Computed values

Within r2SCAN, UMn4P2 (P42/mnm) is found to have a Drude plasma frequency of 2.10 eV, a Fermi velocity v_F (rms) of 1.89 ×10⁵ m/s, a ρλ of 23.7 ×10⁻¹⁶ Ω m², a lowest free-carrier plasma energy of 1.98 eV, a largest principal value of ω_p of 2.15 eV and a ρλ product along the best axis of 22.0 ×10⁻¹⁶ Ω m².
Within r2SCAN+U, AgCu4F8 (C2/m) is found to have a Drude plasma frequency of 0.49 eV, a Fermi velocity v_F (rms) of 0.34 ×10⁵ m/s, a ρλ of 80.3 ×10⁻¹⁶ Ω m², a lowest free-carrier plasma energy of 0.19 eV, a largest principal value of ω_p of 0.70 eV and a ρλ product along the best axis of 46.5 ×10⁻¹⁶ Ω m².
Within r2SCAN, BaPt3Al2 (P6/mmm) is found to have a Drude plasma frequency of 5.62 eV, a Fermi velocity v_F (rms) of 7.89 ×10⁵ m/s, a ρλ of 13.9 ×10⁻¹⁶ Ω m², a lowest free-carrier plasma energy of 3.71 eV, a largest principal value of ω_p of 8.19 eV and a ρλ product along the best axis of 7.50 ×10⁻¹⁶ Ω m².
Within r2SCAN, SrRu4Sb12 (Im-3) is found to have a Drude plasma frequency of 1.59 eV, a Fermi velocity v_F (rms) of 2.56 ×10⁵ m/s and a ρλ of 58.1 ×10⁻¹⁶ Ω m².
Fr2TlAgI6 (Fm-3m) was studied in r2SCAN+rVV10, where its Drude plasma frequency equals 1.65 eV, its Fermi velocity v_F (rms) equals 3.76 ×10⁵ m/s and its ρλ equals 74.6 ×10⁻¹⁶ Ω m².
Ti6RuSb2 (P-62m) was studied in r2SCAN, where its Drude plasma frequency equals 2.18 eV, its Fermi velocity v_F (rms) equals 2.08 ×10⁵ m/s, its ρλ equals 27.0 ×10⁻¹⁶ Ω m², its lowest free-carrier plasma energy equals 1.32 eV, its largest principal value of ω_p equals 3.27 eV and its ρλ product along the best axis equals 14.7 ×10⁻¹⁶ Ω m².
Fe3Ni3Pt2 (Pmmm) was studied in r2SCAN, where its Drude plasma frequency equals 5.76 eV, its Fermi velocity v_F (rms) equals 5.43 ×10⁵ m/s, its ρλ equals 10.6 ×10⁻¹⁶ Ω m², its lowest free-carrier plasma energy equals 5.53 eV, its largest principal value of ω_p equals 5.88 eV and its ρλ product along the best axis equals 9.87 ×10⁻¹⁶ Ω m².
Within r2SCAN, Sr2PtAu2 (C2/m) is found to have a Drude plasma frequency of 3.32 eV, a Fermi velocity v_F (rms) of 6.01 ×10⁵ m/s, a ρλ of 28.2 ×10⁻¹⁶ Ω m², a lowest free-carrier plasma energy of 2.88 eV, a largest principal value of ω_p of 3.78 eV and a ρλ product along the best axis of 21.6 ×10⁻¹⁶ Ω m².
W2Rh3Ir3 (Amm2) was studied in r2SCAN, where its Drude plasma frequency equals 4.34 eV, its Fermi velocity v_F (rms) equals 3.99 ×10⁵ m/s, its ρλ equals 11.4 ×10⁻¹⁶ Ω m², its lowest free-carrier plasma energy equals 4.26 eV, its largest principal value of ω_p equals 4.39 eV and its ρλ product along the best axis equals 11.1 ×10⁻¹⁶ Ω m².
Within r2SCAN, Y3NiGe3 (C2/m) is found to have a Drude plasma frequency of 2.34 eV, a Fermi velocity v_F (rms) of 2.97 ×10⁵ m/s, a ρλ of 28.1 ×10⁻¹⁶ Ω m², a lowest free-carrier plasma energy of 2.13 eV, a largest principal value of ω_p of 2.66 eV and a ρλ product along the best axis of 21.9 ×10⁻¹⁶ Ω m².
BaIr3Si7 (R-3c) was studied in r2SCAN, where its Drude plasma frequency equals 1.82 eV, its Fermi velocity v_F (rms) equals 2.58 ×10⁵ m/s, its ρλ equals 44.1 ×10⁻¹⁶ Ω m², its lowest free-carrier plasma energy equals 1.58 eV, its largest principal value of ω_p equals 2.24 eV and its ρλ product along the best axis equals 35.1 ×10⁻¹⁶ Ω m².
Within r2SCAN, PtGaAl (F-43m) is found to have a Drude plasma frequency of 8.39 eV, a Fermi velocity v_F (rms) of 11.3 ×10⁵ m/s and a ρλ of 8.15 ×10⁻¹⁶ Ω m².
AcHI (R-3m) was studied in r2SCAN+rVV10, where its Drude plasma frequency equals 1.17 eV, its Fermi velocity v_F (rms) equals 3.21 ×10⁵ m/s, its ρλ equals 151 ×10⁻¹⁶ Ω m², its lowest free-carrier plasma energy equals 0.29 eV, its largest principal value of ω_p equals 1.42 eV and its ρλ product along the best axis equals 107 ×10⁻¹⁶ Ω m².
Within r2SCAN, UB4 (P4/mbm) is found to have a Drude plasma frequency of 0.40 eV, a Fermi velocity v_F (rms) of 1.02 ×10⁵ m/s, a ρλ of 367 ×10⁻¹⁶ Ω m², a lowest free-carrier plasma energy of 0.39 eV, a largest principal value of ω_p of 0.40 eV and a ρλ product along the best axis of 356 ×10⁻¹⁶ Ω m².
Ba2Pd7In12 (P-6) was studied in r2SCAN, where its Drude plasma frequency equals 3.46 eV, its Fermi velocity v_F (rms) equals 5.15 ×10⁵ m/s, its ρλ equals 23.1 ×10⁻¹⁶ Ω m², its lowest free-carrier plasma energy equals 2.27 eV, its largest principal value of ω_p equals 5.06 eV and its ρλ product along the best axis equals 11.6 ×10⁻¹⁶ Ω m².
Within r2SCAN+rVV10, Sb2Se (P21/m) is found to have a Drude plasma frequency of 0.72 eV, a Fermi velocity v_F (rms) of 3.72 ×10⁵ m/s, a ρλ of 388 ×10⁻¹⁶ Ω m², a lowest free-carrier plasma energy of 0.66 eV, a largest principal value of ω_p of 0.80 eV and a ρλ product along the best axis of 310 ×10⁻¹⁶ Ω m².
Within r2SCAN, Sr3Pd2Al9 (Immm) is found to have a Drude plasma frequency of 3.21 eV, a Fermi velocity v_F (rms) of 4.53 ×10⁵ m/s, a ρλ of 23.8 ×10⁻¹⁶ Ω m², a lowest free-carrier plasma energy of 2.87 eV, a largest principal value of ω_p of 3.78 eV and a ρλ product along the best axis of 19.1 ×10⁻¹⁶ Ω m².
Within r2SCAN+rVV10, Pt2Bi3Te (P21) is found to have a Drude plasma frequency of 3.78 eV, a Fermi velocity v_F (rms) of 5.68 ×10⁵ m/s, a ρλ of 20.8 ×10⁻¹⁶ Ω m², a lowest free-carrier plasma energy of 3.42 eV, a largest principal value of ω_p of 3.96 eV and a ρλ product along the best axis of 18.3 ×10⁻¹⁶ Ω m².
Within r2SCAN, Ti2Au8Zn (C2/m) is found to have a Drude plasma frequency of 3.38 eV, a Fermi velocity v_F (rms) of 4.17 ×10⁵ m/s, a ρλ of 19.2 ×10⁻¹⁶ Ω m², a lowest free-carrier plasma energy of 2.87 eV, a largest principal value of ω_p of 4.01 eV and a ρλ product along the best axis of 14.2 ×10⁻¹⁶ Ω m².
TmRuSi (Pnma) was studied in r2SCAN, where its Drude plasma frequency equals 3.13 eV, its Fermi velocity v_F (rms) equals 2.98 ×10⁵ m/s, its ρλ equals 16.1 ×10⁻¹⁶ Ω m², its lowest free-carrier plasma energy equals 2.18 eV, its largest principal value of ω_p equals 3.92 eV and its ρλ product along the best axis equals 11.2 ×10⁻¹⁶ Ω m².
VCo2Ir (P4/mmm) was studied in r2SCAN, where its Drude plasma frequency equals 4.41 eV, its Fermi velocity v_F (rms) equals 3.80 ×10⁵ m/s, its ρλ equals 10.5 ×10⁻¹⁶ Ω m², its lowest free-carrier plasma energy equals 4.32 eV, its largest principal value of ω_p equals 4.59 eV and its ρλ product along the best axis equals 10.2 ×10⁻¹⁶ Ω m².
Within r2SCAN, Ca2Ir2Ge2B (C2/m) is found to have a Drude plasma frequency of 3.13 eV, a Fermi velocity v_F (rms) of 5.41 ×10⁵ m/s, a ρλ of 31.2 ×10⁻¹⁶ Ω m², a lowest free-carrier plasma energy of 1.79 eV, a largest principal value of ω_p of 3.80 eV and a ρλ product along the best axis of 22.8 ×10⁻¹⁶ Ω m².
Within r2SCAN, Ag2Al (Pnma) is found to have a Drude plasma frequency of 7.61 eV, a Fermi velocity v_F (rms) of 12.1 ×10⁵ m/s, a ρλ of 10.6 ×10⁻¹⁶ Ω m², a lowest free-carrier plasma energy of 7.43 eV, a largest principal value of ω_p of 7.74 eV and a ρλ product along the best axis of 10.2 ×10⁻¹⁶ Ω m².
Sr2Ni4SnAs3 (P-4m2) was studied in r2SCAN, where its Drude plasma frequency equals 3.98 eV, its Fermi velocity v_F (rms) equals 4.30 ×10⁵ m/s, its ρλ equals 13.9 ×10⁻¹⁶ Ω m², its lowest free-carrier plasma energy equals 2.81 eV, its largest principal value of ω_p equals 4.46 eV and its ρλ product along the best axis equals 11.5 ×10⁻¹⁶ Ω m².
Within r2SCAN, La5IrAu2 (Pbam) is found to have a Drude plasma frequency of 2.24 eV, a Fermi velocity v_F (rms) of 2.44 ×10⁵ m/s, a ρλ of 25.8 ×10⁻¹⁶ Ω m², a lowest free-carrier plasma energy of 1.99 eV, a largest principal value of ω_p of 2.55 eV and a ρλ product along the best axis of 19.8 ×10⁻¹⁶ Ω m².
Au5Sb (C2/m) was studied in r2SCAN, where its Drude plasma frequency equals 6.55 eV, its Fermi velocity v_F (rms) equals 9.40 ×10⁵ m/s, its ρλ equals 11.4 ×10⁻¹⁶ Ω m², its lowest free-carrier plasma energy equals 6.23 eV, its largest principal value of ω_p equals 6.81 eV and its ρλ product along the best axis equals 10.5 ×10⁻¹⁶ Ω m².
Within r2SCAN, La2Au3ZnGa4 (P-4m2) is found to have a Drude plasma frequency of 4.89 eV, a Fermi velocity v_F (rms) of 6.81 ×10⁵ m/s, a ρλ of 14.5 ×10⁻¹⁶ Ω m², a lowest free-carrier plasma energy of 3.99 eV, a largest principal value of ω_p of 5.29 eV and a ρλ product along the best axis of 12.5 ×10⁻¹⁶ Ω m².
Mn3Ni (P4/mmm) was studied in r2SCAN, where its Drude plasma frequency equals 5.12 eV, its Fermi velocity v_F (rms) equals 4.43 ×10⁵ m/s, its ρλ equals 9.25 ×10⁻¹⁶ Ω m², its lowest free-carrier plasma energy equals 4.77 eV, its largest principal value of ω_p equals 5.76 eV and its ρλ product along the best axis equals 7.88 ×10⁻¹⁶ Ω m².
YScP2 (P4/mmm) was studied in r2SCAN, where its Drude plasma frequency equals 1.91 eV, its Fermi velocity v_F (rms) equals 5.75 ×10⁵ m/s, its ρλ equals 80.8 ×10⁻¹⁶ Ω m², its lowest free-carrier plasma energy equals 1.79 eV, its largest principal value of ω_p equals 2.13 eV and its ρλ product along the best axis equals 67.1 ×10⁻¹⁶ Ω m².
Ca3PtIn3Ge2 (P-62m) was studied in r2SCAN, where its Drude plasma frequency equals 3.23 eV, its Fermi velocity v_F (rms) equals 6.03 ×10⁵ m/s, its ρλ equals 30.6 ×10⁻¹⁶ Ω m², its lowest free-carrier plasma energy equals 3.18 eV, its largest principal value of ω_p equals 3.32 eV and its ρλ product along the best axis equals 26.1 ×10⁻¹⁶ Ω m².
Within r2SCAN, HfTi2Ir3 (P4/mmm) is found to have a Drude plasma frequency of 3.99 eV, a Fermi velocity v_F (rms) of 3.81 ×10⁵ m/s, a ρλ of 13.0 ×10⁻¹⁶ Ω m², a lowest free-carrier plasma energy of 2.87 eV, a largest principal value of ω_p of 4.45 eV and a ρλ product along the best axis of 10.8 ×10⁻¹⁶ Ω m².
Within r2SCAN, Sr2GeSi (Amm2) is found to have a Drude plasma frequency of 2.30 eV, a Fermi velocity v_F (rms) of 4.64 ×10⁵ m/s, a ρλ of 45.4 ×10⁻¹⁶ Ω m², a lowest free-carrier plasma energy of 1.42 eV, a largest principal value of ω_p of 3.00 eV and a ρλ product along the best axis of 28.8 ×10⁻¹⁶ Ω m².